crystal & case & theory & remark & ⁶⁹Ga isotropic HFC constant [MHz] & smallest-magnitude principal component of the ⁶⁹Ga HFC tensor [MHz] & intermediate-magnitude ⁶⁹Ga A-tensor principal component [MHz] & principal value of A(⁶⁹Ga) with the largest magnitude [MHz] \\
\hline
low-density amorphous InGaZnO4 (4.75 g/cm³) & Ga atom (neighbours O at 1.89, 1.89 and 1.91 Å; H at 1.56 Å; nearest metal Ga at 2.78 Å; 1.56 Å from the defect) at an O vacancy holding one H (charge 0; as H on metal; the missing O was bonded to 1 Ga and 2 Zn; nearest metals Ga at 1.7 Å, Zn at 2.8 Å, Zn at 2.8 Å, In at 3.0 Å and In at 3.6 Å) & HSE06 on r2SCAN geometries & not checked against measurements; a learned potential made the glass; this method's Ga and In couplings were 30 to 70% too small in two measured radicals; the isotropic part lacks core polarization; this form is never the stable one in HSE06 & 14.4 & 12.3 & 12.9 & 18.1 \\
amorphous indium-gallium oxide (1:2 In:Ga) & Ga atom (neighbours O at 1.83, 1.84, 1.85 and 1.89 Å; nearest metal Ga at 3.03 Å; 5.36 Å from the defect) at an O vacancy holding one H (charge 0; as H on metal; the missing O was bonded to 1 In and 3 Ga; nearest metals Ga at 1.4 Å, Ga at 2.2 Å, In at 2.3 Å, Ga at 2.7 Å and Ga at 3.3 Å) & HSE06 on r2SCAN geometries & not checked against measurements; a learned potential made the glass; it may ionize in a larger cell; this method's Ga and In couplings were 30 to 70% too small in two measured radicals; the isotropic part lacks core polarization; this form is never the stable one in HSE06 & 103 & 100 & 100 & 109 \\
amorphous In-Ga-Zn-O (In:Ga:Zn = 3:2:1) & Ga atom (neighbours O at 1.92, 1.92, 1.93, 1.94 and 2.02 Å; nearest metal Zn at 3.11 Å; 4.55 Å from the defect) at an O vacancy with one H 2.8 Å away (charge 0; as H on metal; the missing O was bonded to 1 In, 1 Ga and 2 Zn; the metals nearest to the vacant site are Ga at 2.0 Å, In at 2.0 Å, Zn at 2.2 Å, Zn at 2.5 Å and In at 3.6 Å) & HSE06 on r2SCAN geometries & not checked against measurements; a learned potential made the glass; it may ionize in a larger cell; this method's Ga and In couplings were 30 to 70% too small in two measured radicals; the isotropic part lacks core polarization; this form is never the stable one in HSE06 & 102 & 97.0 & 98.0 & 111 \\
amorphous gallium-zinc oxide (1:1 Ga:Zn) & Ga atom (neighbours O at 1.79, 1.85 and 1.87 Å; H at 1.64 Å; nearest metal Zn at 3.01 Å; 1.64 Å from the defect) at an O vacancy holding one H (charge 0; as H on metal; the missing O was bonded to 2 Ga and 1 Zn; nearest metals Ga at 1.7 Å, Ga at 1.9 Å, Zn at 2.3 Å, Zn at 3.0 Å and Zn at 3.3 Å) & LAK on r2SCAN geometries & not checked against measurements; a learned potential made the glass; it may ionize in a larger cell; the isotropic part lacks core polarization; this form is never the stable one in HSE06 & 639 & 608 & 609 & 701 \\
amorphous Ga-Zn oxide (Ga:Zn = 2:1) & Ga atom (neighbours O at 1.84, 1.87, 1.89 and 1.89 Å; nearest metal Ga at 3.14 Å; 2.99 Å from the defect) at an O vacancy holding one H (charge 0; as H on metal; the missing O was bonded to 2 Ga and 1 Zn; nearest metals Ga at 1.6 Å, Zn at 1.8 Å, Ga at 3.0 Å, Zn at 3.3 Å and Ga at 3.4 Å) & HSE06 on r2SCAN geometries & not checked against measurements; a learned potential made the glass; this method's Ga and In couplings were 30 to 70% too small in two measured radicals; the isotropic part lacks core polarization; this form is never the stable one in HSE06 & 78.0 & 74.0 & 75.0 & 87.0 \\